Computed values

We ran PBEsol on AuKRbAs in P2_1/m, No. 11 (lattice fixed to that of RbKAgAs) (remark: doubtful) and found that its mean electronic relative permittivity is 7.807 and its long-wavelength refractive index (mean over directions) is 2.794.
When AlNiLa in C2/m, No. 12 is calculated with r2SCAN, the electron-phonon coupling constant λ is 0.364 and the electrons' mean free path at 300 K is 6.065 nm.
When ZrSc2CdO in P4/mmm, No. 123 (lattice fixed to that of MgSc2ZrO) is calculated with LDA, the density of states within about 0.2 eV of the Fermi level is 0.515 states/eV per atom.
When PbZnSnTe3 in Imm2 is calculated with PBEsol, the density of states within about 0.2 eV of the Fermi level is 0.213 states/eV per atom.
When MgZnTe2 in P-4m2 (-2.25% biaxial strain in the (001) plane, other dimensions held) is calculated with DD-RSH-CAM, the computed smallest direct gap is 3.205 eV.
When TiNiGa in P-62m is calculated with LDA, the computed band gap is 0.00 eV.
We ran r2SCAN+rVV10 on Ba3Pb3Sr2Ta4O18 in P-6 and found that its computed band gap is 2.70 eV.
When Mo2NbHfN4 in P3m1, No. 156 is calculated with PBEsol (remark: doubtful: the average over energy may be far from the value at the Fermi level itself, and can even change the other way), the density of states within about 0.2 eV of the Fermi level is 0.498 states/eV per atom.
We ran PBEsol on CrCuSe2 in R3m, No. 160 (pressure: 15 GPa) and found that its density of states within about 0.2 eV of the Fermi level is 0.352 states/eV per atom, its mean Fermi velocity is 2.716 10⁵ m/s, its spin polarisation near the Fermi level is 22.93 % and its largest spin moment on one atom is 2.558 μB.
When AlCrCu2O4 in C2/m, No. 12 is calculated with r2SCAN, the magnetic moment is 0.00 μB per atom.
We ran PBEsol on Hf3ZrCN3 in P4/mmm and found that its density of states within about 0.2 eV of the Fermi level is 0.283 states/eV per atom, its shear modulus (Hill average) is 178.4 GPa, its Young's modulus (Hill average) is 438.8 GPa, its elastic constant C11 is 495.5 GPa, its elastic constant C12 is 206.1 GPa and its elastic constant C13 is 108.0 GPa.
When SrLaIr4 in F-43m is calculated with PET-OMat-S (machine-learned potential), the volume is 19.4 Å³ per atom.
We ran rVV10 on Bi2SrO4 in C2/m, No. 12 and found that its formation energy is -1.87 eV per atom.
We ran LDA on Pd7In in I4/mmm and found that its density of states within about 0.2 eV of the Fermi level is 1.306 states/eV per atom.
We ran PET-OMAD-S (machine-learned potential) on chalcopyrite MgGeAs2 and found that its volume is 24.6 Å³ per atom.
When Al3ZnLa2 in R-3m, No. 166 is calculated with LDA (remark: doubtful: it includes the strain energy of another functional's geometry), the formation energy is -0.46 eV per atom.